{"formula": "hexagonal NbN(10-10) with a face-centered cubic Ag(100) overlayer", "xc": "r2SCAN+rVV10", "interfacial work of separation [J m⁻²]": 1.86, "minimum distance across the interface d_min [Å]": 2.26, "contact potential difference Φ(Ag) − Φ(NbN) [eV]": -1.36}
{"formula": "Si0.09375Ge0.90625/Si0.875Ge0.125 on Si0.25Ge0.75(001)", "xc": "HSE06+SOC", "CBM of Si0.875Ge0.125 relative to Si0.09375Ge0.90625 [eV]": -0.641, "VBM of Si0.09375Ge0.90625 relative to Si0.875Ge0.125 [eV]": 0.496, "calculated bandgap of Si0.09375Ge0.90625 [eV]": 0.806, "calculated bandgap of Si0.875Ge0.125 [eV]": 0.662}
{"formula": "cubic TiN(100) with a cubic NbN(100) overlayer", "xc": "r2SCAN+rVV10", "interfacial work of separation [J m⁻²]": 3.04, "minimum distance across the interface d_min [Å]": 2.13, "contact potential difference Φ(NbN) − Φ(TiN) [eV]": 0.438}
{"formula": "Y0.6Al0.4O1.29N0.14/GaN stack", "xc": "dielectric-dependent PBE0", "remark": "a learned potential made the glass", "calculated insulator band gap [eV]": 5.04}
{"formula": "hexagonal Ru(0001) with a cubic V3Ge(100) overlayer, fit 3", "xc": "r2SCAN+rVV10", "interfacial work of separation [J m⁻²]": 4.93, "minimum distance across the interface d_min [Å]": 2.49, "contact potential difference Φ(V3Ge) − Φ(Ru) [eV]": -0.929}
{"formula": "lorándite TlAsS2(001) grown on monoclinic Ga2O3(100)", "xc": "r2SCAN+rVV10 with HSE06 band edges", "VBM of TlAsS2 relative to Ga2O3 [eV]": 1.91, "CBM of TlAsS2 relative to Ga2O3 [eV]": -0.103}
{"formula": "R-3m NaYS2(0001) on P21/m Zn3Mo2O9(001)", "xc": "r2SCAN+rVV10", "interfacial work of separation [J m⁻²]": 0.678, "minimum distance across the interface d_min [Å]": 2.20, "potential step due to the interface dipole [eV]": -2.15}
{"formula": "rhombohedral Bi2Se3(0001) covered by orthorhombic CrB(010)", "xc": "r2SCAN+rVV10 with HSE06 band edges", "remark": "this method failed a lab check: a barrier's change between two metals on one substrate", "barrier height ΦBp [eV]": 0.867}
{"formula": "trigonal Ge2As2Te5(0001) with a tetragonal ZrSiS(001) overlayer, fit 2", "xc": "r2SCAN+rVV10", "minimum distance across the interface d_min [Å]": 3.53, "potential step due to the interface dipole [eV]": 0.253}
{"formula": "La3BiO6", "sg": "P21/m, monoclinic", "xc": "HSE06", "calculated direct gap Eg^dir [eV]": 3.93}
{"formula": "cubic AgSbF6(100) with a NaCl-type ThGe(100) overlayer", "xc": "r2SCAN+rVV10", "minimum distance across the interface d_min [Å]": 2.43, "potential step due to the interface dipole [eV]": -1.26}
{"formula": "trigonal Cs2PtC2(10-10) with a cubic BaMoO3(110) overlayer", "xc": "r2SCAN+rVV10", "remark": "this method failed a lab check: work of separation", "interfacial work of separation [J m⁻²]": 0.368}
{"formula": "CdTe(001)–Hf3Si2 interface", "xc": "r²SCAN", "γ_int [J m⁻²]": 0.673}
{"formula": "SnS on MoSe2", "xc": "r2SCAN+rVV10 with HSE06 band edges", "CBM of SnS relative to MoSe2 [eV]": 0.775}
{"formula": "ZrO2/Sn interface", "xc": "r²SCAN", "remark": "a learned potential made the glass", "work function Φ of the detached electrode [eV]": 4.19, "ideal work of separation with unrelaxed surfaces [J m⁻²]": 0.521}
{"formula": "orthorhombic Pb2OClF(010) grown on tetragonal AlInP2(112) [zincblende (110)], fit 4", "xc": "r2SCAN+rVV10 with HSE06 band edges", "VBM of Pb2OClF relative to AlInP2 [eV]": -1.76, "CBM of Pb2OClF relative to AlInP2 [eV]": -0.612}